DFT results

Task: estimate the r2SCAN+rVV10 result for the reaction Sn(NMe2)4 → Sn(NMe2)3* + NMe2* (dissociative adsorption) on bare (101) surface of anatase TiO$_2$ (slab area 1.16 nm² per cell).
Answer: length of the new Sn-O bond in the product 2.00 Å and length of the new N-Ti bond in the product 1.93 Å